Simulation summary

According to r2SCAN+rVV10, Cr2RbHTe2 in #123 has a formation energy of -0.55 eV per atom.
According to mBJ, Ag2BaGeS4 in #121 has a computed difference between the lowest direct gap and the fundamental band gap in mBJ of 0.13 eV.
At the DFT-HSE06 level, BeCr3O6 in Pmn21 shows a formation energy of -2.32 eV per atom.
At the anisotropic Eliashberg theory in PBEsol level, LaSi2 (lanthanum silicide) in #191 shows a superconducting transition temperature from anisotropic Eliashberg theory of 10.5 K. In experiments on LaSi2 (tetragonal, I41/amd), the superconducting temperature is 2.3 K.
At the r2SCAN+U level, Rb2CoO3 (rubidium cobalt oxide) in #63 shows a density of 3.87 g/cm3 and a decomposition energy ΔE_d (compound minus competing phases) of 26 meV atom⁻¹.
According to r2SCANh, Li5CuSe3 (lithium copper selenide) in #119 has a computed electronic band gap of 3.06 eV.
At the DFT-r2SCAN level, MnRh2Se4 (manganese rhodium selenide) in #227 shows an average volume per atom of 20.8 Å³ per atom.
At the HSEsol level, Li5GaSe4 (lithium gallium selenide) in #121 shows a net spin moment of 0.00 μ_B/atom.
According to a learned potential, on a structure that the potential relaxed and DFT didn't, Ti5As6 in P-31m has a V_MLIP (MLIP-relaxed geometry, not DFT-relaxed) of 18.48 Å³ per atom, an energy of formation ΔE_f from a machine-learned interatomic potential at the geometry optimized with that potential rather than DFT of -0.833 eV per atom and a ML-potential decomposition energy (negative if stable, structure relaxed by the potential and not by DFT) of 69 meV atom⁻¹.
At the r2SCAN+rVV10 level, Na2SrBi2O5 in P1 shows a net spin moment of 0.00 μ_B/atom.
At the DFT-PBE level, Co2AlB2 (cobalt aluminum boride) in #65 shows a formation energy of -0.34 eV per atom.
According to DFT-r2SCAN, Sr2CaSnSe4 (strontium calcium tin selenide) in #65 has a density of 4.64 g/cm3, a decomposition energy ΔE_d (compound minus competing phases) of 48 meV atom⁻¹ and an E_coh of 4.22 eV per atom.